rev-vdW-DF2 predicts that the reaction Ru(hfac)2(CO)2(g) + 3 O2(g) + 10/3 NH3(g) → Ru(s) + 12 CO(g) + 5/3 N2(g) + 12 HF(g) (hfac: hexafluoroacetylacetonate) (remark: this method missed its lab check, putting depositions too far uphill) has a ΔE_el for the reaction of -1.81 eV, a free energy of reaction, ΔG_r, at 200 °C and a partial pressure of 1 bar for each gas of -16.84 eV, a free energy of reaction, ΔG_r, at 300 °C and a partial pressure of 1 bar for each gas of -19.68 eV and a free energy of reaction, ΔG_r, at 400 °C and a partial pressure of 1 bar for each gas of -22.52 eV. rev-vdW-DF2 gives the reaction CoCp2(g) + CH3OH(g) → Co(s) + 2 CpH(g) + HCHO(g) (remark: this method missed its lab check, putting depositions too far uphill) a ΔE_el for the reaction of 0.79 eV, a free energy of reaction, ΔG_r, at 200 °C and a partial pressure of 1 bar for each gas of -0.05 eV, a free energy of reaction, ΔG_r, at 300 °C and a partial pressure of 1 bar for each gas of -0.20 eV and a free energy of reaction, ΔG_r, at 400 °C and a partial pressure of 1 bar for each gas of -0.35 eV. optB88-vdW//rev-vdW-DF2 predicts that the reaction IrCl(CO)3(g) + Zn(C2H5)2(g) → Ir(s) + Zn(C2H5)Cl(g) + 1/2 C2H4(g) + 1/2 C2H6(g) + 3 CO(g) (remark: this method missed its lab check, putting depositions too far uphill) has a ΔE_el for the reaction of 0.98 eV, a free energy of reaction, ΔG_r, at 200 °C and a partial pressure of 1 bar for each gas of -1.14 eV, a free energy of reaction, ΔG_r, at 300 °C and a partial pressure of 1 bar for each gas of -1.55 eV and a free energy of reaction, ΔG_r, at 400 °C and a partial pressure of 1 bar for each gas of -1.94 eV. rev-vdW-DF2 gives the reaction 6 AlH3(N(CH3)3)(g) + PtF6(g) → Pt(s) + 6 AlF(g) + 6 N(CH3)3(g) + 9 H2(g) (remark: this method missed its lab check, putting depositions too far uphill) a ΔE_el for the reaction of -8.14 eV, a free energy of reaction, ΔG_r, at 200 °C and a partial pressure of 1 bar for each gas of -17.64 eV, a free energy of reaction, ΔG_r, at 300 °C and a partial pressure of 1 bar for each gas of -19.48 eV and a free energy of reaction, ΔG_r, at 400 °C and a partial pressure of 1 bar for each gas of -21.32 eV. r²SCAN+rVV10//rev-vdW-DF2 gives the reaction Al(CH3CH(CH2)CH3)3(g) + RuCp2(g) → RuAl(s) + 23/8 CH3C(CH2)CH3(g) + 7/2 CH3CCH(g) (remark: this method missed its lab check, putting depositions too far uphill) a ΔE_el for the reaction of 5.72 eV, a free energy of reaction, ΔG_r, at 200 °C and a partial pressure of 1 bar for each gas of 1.47 eV, a free energy of reaction, ΔG_r, at 300 °C and a partial pressure of 1 bar for each gas of 0.67 eV and a free energy of reaction, ΔG_r, at 400 °C and a partial pressure of 1 bar for each gas of -0.14 eV. r²SCAN+rVV10//rev-vdW-DF2 predicts that the reaction 1/2 [RhCl(CO)2]2(g) + 1/2 H2O(g) → Rh(s) + 1/2 CO2(g) + 3/2 CO(g) + HCl(g) (remark: this method missed its lab check, putting depositions too far uphill) has a ΔE_el for the reaction of 1.44 eV, a free energy of reaction, ΔG_r, at 200 °C and a partial pressure of 1 bar for each gas of 0.01 eV, a free energy of reaction, ΔG_r, at 300 °C and a partial pressure of 1 bar for each gas of -0.25 eV and a free energy of reaction, ΔG_r, at 400 °C and a partial pressure of 1 bar for each gas of -0.51 eV. optB88-vdW//rev-vdW-DF2 predicts that the reaction 2 NiCp(NO)(g) + 3/2 [AlCl3]2(g) + 15/2 H2(g) → Ni2Al3(s) + 2 CpH(g) + N2(g) + 9 HCl(g) + 2 H2O(g) (remark: this method missed its lab check, putting depositions too far uphill) has a ΔE_el for the reaction of 3.80 eV, a free energy of reaction, ΔG_r, at 200 °C and a partial pressure of 1 bar for each gas of 1.74 eV, a free energy of reaction, ΔG_r, at 300 °C and a partial pressure of 1 bar for each gas of 1.23 eV and a free energy of reaction, ΔG_r, at 400 °C and a partial pressure of 1 bar for each gas of 0.74 eV. r²SCAN+rVV10//rev-vdW-DF2 predicts that the net deposition reaction ZrBr4 (g) + 2 Si2H6 (g) -> ZrSi2 (s) + 2 SiBr2 (g) + 6 H2 (g) (remark: this method missed its lab check, putting depositions too far uphill) has a ΔE_el for the reaction of 3.36 eV, a free energy of reaction, ΔG_r, at 200 °C and a partial pressure of 1 bar for each gas of 0.41 eV, a free energy of reaction, ΔG_r, at 300 °C and a partial pressure of 1 bar for each gas of -0.14 eV and a free energy of reaction, ΔG_r, at 400 °C and a partial pressure of 1 bar for each gas of -0.70 eV. optB88-vdW//rev-vdW-DF2 gives the reaction 5 TiF4(g) + 112/9 SiCl4(g) + 16 H2(g) → Ti5Si3(s) + 80/9 SiCl2F2(g) + 5/9 SiF4(g) + 32 HCl(g) (remark: this method missed its lab check, putting depositions too far uphill) a ΔE_el for the reaction of 23.09 eV, a free energy of reaction, ΔG_r, at 200 °C and a partial pressure of 1 bar for each gas of 16.84 eV, a free energy of reaction, ΔG_r, at 300 °C and a partial pressure of 1 bar for each gas of 15.49 eV and a free energy of reaction, ΔG_r, at 400 °C and a partial pressure of 1 bar for each gas of 14.15 eV. optB88-vdW//rev-vdW-DF2 predicts that the reaction Ni(CH2CHCH2)Cp(g) + 8 NH3(g) → Ni(s) + 8 HCN(g) + 13 H2(g) (remark: this method missed its lab check, putting depositions too far uphill) has a ΔE_el for the reaction of 14.98 eV, a free energy of reaction, ΔG_r, at 200 °C and a partial pressure of 1 bar for each gas of 4.46 eV, a free energy of reaction, ΔG_r, at 300 °C and a partial pressure of 1 bar for each gas of 2.88 eV and a free energy of reaction, ΔG_r, at 400 °C and a partial pressure of 1 bar for each gas of 1.27 eV. rev-vdW-DF2 predicts that the reaction ScCp2Cl(g) + 5/2 Si2Cl6(g) → ScSi(s) + 4 SiCl4(g) + 5 C2H2(g) (remark: this method missed its lab check, putting depositions too far uphill) has a ΔE_el for the reaction of 12.17 eV, a free energy of reaction, ΔG_r, at 200 °C and a partial pressure of 1 bar for each gas of 7.65 eV, a free energy of reaction, ΔG_r, at 300 °C and a partial pressure of 1 bar for each gas of 6.82 eV and a free energy of reaction, ΔG_r, at 400 °C and a partial pressure of 1 bar for each gas of 5.99 eV. RPBE//rev-vdW-DF2 gives the reaction Pt(acac)2(g) → Pt(s) + 9/2 C(s) + 2 CO2(g) + 7/2 CH4(g) (acac: acetylacetonate) (remark: this method missed its lab check, putting depositions too far uphill) a ΔE_el for the reaction of -3.96 eV, a free energy of reaction, ΔG_r, at 200 °C and a partial pressure of 1 bar for each gas of -7.05 eV, a free energy of reaction, ΔG_r, at 300 °C and a partial pressure of 1 bar for each gas of -7.63 eV and a free energy of reaction, ΔG_r, at 400 °C and a partial pressure of 1 bar for each gas of -8.19 eV. optB88-vdW//rev-vdW-DF2 gives the reaction 2 Hf(N(CH3)2)4(g) + SiHCl3(g) → Hf2Si(s) + 8 CH3NCH2(g) + 3 H2(g) + 3 HCl(g) (remark: this method missed its lab check, putting depositions too far uphill) a ΔE_el for the reaction of 13.94 eV, a free energy of reaction, ΔG_r, at 200 °C and a partial pressure of 1 bar for each gas of 5.26 eV, a free energy of reaction, ΔG_r, at 300 °C and a partial pressure of 1 bar for each gas of 3.73 eV and a free energy of reaction, ΔG_r, at 400 °C and a partial pressure of 1 bar for each gas of 2.20 eV. r²SCAN+rVV10//rev-vdW-DF2 predicts that the reaction TiCpCl3(g) + 3 SiH3Cl(g) → TiSi2(s) + CpH(g) + SiCl2(g) + 2 H2(g) + 4 HCl(g) (remark: this method missed its lab check, putting depositions too far uphill) has a ΔE_el for the reaction of 5.61 eV, a free energy of reaction, ΔG_r, at 200 °C and a partial pressure of 1 bar for each gas of 3.12 eV, a free energy of reaction, ΔG_r, at 300 °C and a partial pressure of 1 bar for each gas of 2.64 eV and a free energy of reaction, ΔG_r, at 400 °C and a partial pressure of 1 bar for each gas of 2.15 eV. r²SCAN+rVV10//rev-vdW-DF2 gives the reaction 3 HfSi(s) + SiH3CH3(g) → 2 HfSi2(s) + HfC(s) + 3 H2(g) (remark: not checked against measurements) a ΔE_el for the reaction of 0.24 eV, a free energy of reaction, ΔG_r, at 200 °C and a partial pressure of 1 bar for each gas of -1.06 eV, a free energy of reaction, ΔG_r, at 300 °C and a partial pressure of 1 bar for each gas of -1.26 eV and a free energy of reaction, ΔG_r, at 400 °C and a partial pressure of 1 bar for each gas of -1.46 eV. optB88-vdW//rev-vdW-DF2 predicts that the reaction Co(iPr-dad)2(g) + 3/2 Al(CH3)2Cl(g) → CoAl(s) + 1/2 AlCl3(g) + 13/6 CH3CHCH2(g) + 5/2 C2H4(g) + 4 HCN(g) + 7/2 CH4(g) (iPr-dad: 1,4-diisopropyl-1,4-diazabutadiene) (remark: this method missed its lab check, putting depositions too far uphill) has a ΔE_el for the reaction of 5.86 eV, a free energy of reaction, ΔG_r, at 200 °C and a partial pressure of 1 bar for each gas of -2.36 eV, a free energy of reaction, ΔG_r, at 300 °C and a partial pressure of 1 bar for each gas of -3.90 eV and a free energy of reaction, ΔG_r, at 400 °C and a partial pressure of 1 bar for each gas of -5.42 eV.